Simulation summary

| formula | space group | theory | result |
|---|---|---|---|
| L12 Co3Ti | Pm-3m, #221 | r2SCAN | ΔH_f -0.16 eV per atom |
| IrNaSe2 | P-3m1, #164 | r²SCAN+rVV10 | G 39 GPa; tensile modulus 98 GPa |